Calculated properties

| compound | space group | system | method | remark | result |
|---|---|---|---|---|---|
| V2CdBr6 | - | neutral Br vacancy (next to 1 Cd and 2 V) in a sheet, 27-atom cell | HISS | not the ground state | calculated widest gap near the Fermi level 3.256 eV; calculated gap between filled and empty levels 0.619 eV; net spin moment of the cell 17 μB; largest spin moment on one atom 2.737 μB |
| Y3IrAg2 | P-3m1 | (10-10) slab, 17.1 Å slab | PBEsol | - | calculated band gap 0.00 eV |
| GaB2P3 | P3m1 | neutral boron monovacancy (site 2 of 4), 48-atom supercell | r²SCAN | - | mean outward shift of the defect site's first shell of neighbours 0.068 Å; largest shift of a host atom 0.111 Å |
| NiNbO4 | C2/m | - | PBEsol | - | lowest optical phonon at the zone centre (negative if imaginary) 98.53 cm⁻¹ |